DFT results

We ran HSE06, as a correction to r2SCAN+rVV10 on the (001) surface of K2MoF5 (Pnma) (remark: the crystal distorts in a learned potential) and found that its ionisation energy calculated with HSE06 is 4.31 eV and its hybrid-functional (HSE06) electron affinity at the most stable facet is -0.20 eV.

When rhombohedral PrAg3Te3 (R-3) is calculated with r2SCAN meta-GGA, the crystallographic density Dx is 6.95 g/cm^3 and the energy above the lowest-energy combination of other phases is 0 meV/atom.

When orthorhombic Ag2S (disilver sulfide) (Cmcm) is calculated with r2SCAN meta-GGA, the high-frequency dielectric constant ε∞ (r2SCAN) is 8.27.

We ran r2SCAN meta-GGA on trigonal La9Ni2In3 (P-3m1) and found that its volume is 31.7 A^3/atom.

When cubic Sc2OsPb (Fm-3m) is calculated with r2SCAN meta-GGA, the shear modulus of elasticity is 31 GPa and the Young's modulus (Y) is 85 GPa.

We ran r2SCAN+rVV10 on orthorhombic Sr3IrZn3 (Cmcm) and found that its volume is 25.1 A^3/atom.

We ran r2SCAN meta-GGA on interstitial C in TiPt6Ga (P4/mmm) and found that its interstitial carbon binding energy is -2.68 eV, its volume occupied by a single inserted C atom is 8.7 Å3 and its difference in total cell magnetic moment (with minus without one interstitial C atom) is 0.00 μB.

When tetragonal Mg2CdZnS4 (I-42m) is calculated with HSE06 hybrid DFT, the calculated minimum direct band gap is 3.44 eV, the calculated band gap including spin-orbit coupling is 3.41 eV, the crystallographic density Dx is 3.25 g/cm^3 and the energy above the lowest-energy combination of other phases is 16 meV/atom.

When CaBi4Te7 (P-3m1) is calculated with optB86b-vdW, the volume is 34.4 A^3/atom.

We ran DFT (PBEsol) on rhombohedral Lu6WO12 (R-3) (element: O) (remark: with PBEsol standing in) and found that its mean oxygen-17 absolute shielding is -105 ppm.

When the (310) surface plane of orthorhombic BiInO3 (bismuth indate) (Pna2_1) is calculated with r2SCAN+rVV10, the E_surf is 1.07 J/m².

We ran r2SCAN+rVV10 on orthorhombic EuI3 (europium triiodide) (Cmcm) (remark: the magnetic order is undecided) and found that its net magnetization is 1.54 Bohr magnetons per atom.